First-principles data

When interstitial oxygen near the interface between SiO2 and Si(110) (3.2 Å into the amorphous SiO2 from interface 1, bonded to 2 Si at charge 0, bonded to 1 H + 1 Si at charge -2) is calculated with HSE06 (remark: one site in one model; its rebonding leaves an atom further out short of a bond; this method missed its lab check), the Fermi-contact term A_iso for Si-29, atom of highest spin density, q = -1 is -314.9 MHz.
We ran HSE06 on an O vacancy near the (1-100)-oriented 4H-SiC/SiO2 interface (5.5 Å from interface 1 in a-SiO2, coordinated by 2 Si) (remark: one site in one model; this method missed its lab check) and found that its Fermi-contact term A_iso for Si-29, atom of highest spin density, q = +1 is -1085.2 MHz.